First-principles data

Ba2Pd5Si4 (Cmce, No. 64)
functional: DFT (r2SCAN)
mean Bader atomic volume of barium: 25.8 Å³
mean Bader atomic volume of palladium: 20.6 Å³
mean Bader atomic volume of silicon: 16.5 Å³

Zr2CoCu (Amm2, No. 38)
functional: DFT (r2SCAN)
mean Bader atomic volume of zirconium: 15.2 Å³
mean Bader atomic volume of cobalt: 19.2 Å³
mean Bader atomic volume of copper: 18.5 Å³

Cs2PoF7 (C2/c, No. 15)
functional: DFT (r2SCAN)
mean Bader atomic volume of cesium: 34.9 Å³
mean Bader atomic volume of polonium: 12.1 Å³
mean Bader atomic volume of fluorine: 15.2 Å³

La2RuZn2 (C2/m)
functional: DFT (r2SCAN)
mean Bader atomic volume of lanthanum: 25.0 Å³
mean Bader atomic volume of ruthenium: 23.4 Å³
mean Bader atomic volume of zinc: 22.3 Å³

Y5BiTe4 (I4/mmm, No. 139)
functional: r²SCAN+rVV10
mean Bader atomic volume of yttrium: 17.3 Å³
mean Bader atomic volume of bismuth: 43.1 Å³
mean Bader atomic volume of tellurium: 41.0 Å³

Ni3Cu2Ga8 (Cmmm, No. 65)
functional: DFT (r2SCAN)
mean Bader atomic volume of nickel: 13.1 Å³
mean Bader atomic volume of copper: 14.0 Å³
mean Bader atomic volume of gallium: 14.9 Å³

CaCuAl (Pbcm, No. 57)
functional: DFT (r2SCAN)
mean Bader atomic volume of calcium: 15.1 Å³
mean Bader atomic volume of copper: 25.8 Å³
mean Bader atomic volume of aluminum: 19.0 Å³

Mg10ZnIn6 (P-31m)
functional: DFT (r2SCAN)
mean Bader atomic volume of magnesium: 8.4 Å³
mean Bader atomic volume of zinc: 34.6 Å³
mean Bader atomic volume of indium: 44.8 Å³